one Bi atom on a free-standing trigonal-prismatic (1H) MoTe2 monolayer missing one Te atom from its upper face (at its adsorption site for approach from above) was studied in r2SCAN+rVV10, where its net Bader charge of Bi equals 0.03 e, its Hirshfeld spin moment of Bi equals 0.08 Bohr magnetons, its total spin moment of the cell equals 1 Bohr magnetons and its shortest Bi–Mo distance d_min equals 2.86 Å.
Within PBEsol ΔSCF on r2SCAN+rVV10 geometries, a C atom (bonded to 3 H and Si; one of 2 alike) of intact adsorbed SiMe2(NMe2)2 on bare a-InGaZnO4 (adsorbed at a surface density of 0.86 × 10¹⁴ per cm²) (remark: not checked against measurements; one small patch, and a learned potential made the glass) is found to have a C 1s binding energy shift relative to C bonded to 3 H and one Si in gas-phase SiMe2(NMe2)2 of 1.02 eV.
Within r²SCAN, Sn on Al's site in wurtzite AlN in P63mc (net spin 1 μB at charge 0 and 0 μB at charge -1) (remark: one charge is never the lowest (negative U); such barriers missed their lab check, and real ones can be far lower) is found to have a classical barrier for electron capture at charge state 0 (configuration-coordinate diagram) of 0.01 eV, a Marcus barrier for electron capture in charge state 0 of 0.00 eV and a Marcus barrier for hole capture in charge state -1 of 1.32 eV.
Within scalar-relativistic MP2, an isolated neutral B–Mn atom pair (lowest state found, referenced to the free atoms) (remark: not checked against measurements) is found to have an E_int at R = 0.1 Å of 9057.5 eV, an E_int at R = 0.125 Å of 6341.3 eV, an E_int at R = 0.15 Å of 4653.2 eV, an E_int at R = 0.2 Å of 2703.5 eV, an E_int at R = 0.25 Å of 1673.5 eV and an E_int at R = 0.3 Å of 1092.4 eV.
CH3NH(ad) → CH3N(ad) + H(ad) on β-Mo2N(001) (Mo/N-terminated) was studied in optB88-vdW//rev-vdW-DF2 (remark: the same calculation in rev-vdW-DF2 missed its lab check), where its activation energy from the adsorbed reactant equals 1.17 eV.
Within PBEsol on r2SCAN geometries, substitutional Hf on the Sc sublattice at an anti-phase boundary on (111) in Al3Sc (scandium trialuminide) in Pm-3m (one half-crystal displaced by 1/2[1-10] relative to the other) (remark: not checked against measurements) is found to have a segregation energy at the site closest to the fault plane (negative = bound) of -0.152 eV.
Cu diffusion by exchange with a vacancy in NbN (niobium nitride) in P-6m2 (substitutional on the Nb site, paired with V_Nb) was studied in RPBE on r2SCAN geometries (remark: not checked against measurements; activation energies built on it missed their lab check), where its barrier to migration parallel to the (001) plane equals 2.17 eV, its upper bound on the 3D migration barrier equals 3.48 eV and its highest transition-state energy among the impurity hops, referenced to the ground-state impurity–vacancy complex equals 0.82 eV.
The reaction NH2* + H* → NH3(g) (recombinative desorption) at an adatom and the nearest rest atom (N-H and Ga-NH2) on otherwise hydrogen-covered (0001) surface of GaN in its (2 × 2) reconstruction with nitrogen adatoms (slab model with a 1.05 nm² lateral cell) was studied in r2SCAN+rVV10 (remark: not checked against measurements), where its energy change of reaction, final state = separated products equals 3.22 eV, its energy change of reaction up to the adsorbed products equals 1.63 eV and its desorption energy of the gas-phase product equals 1.58 eV.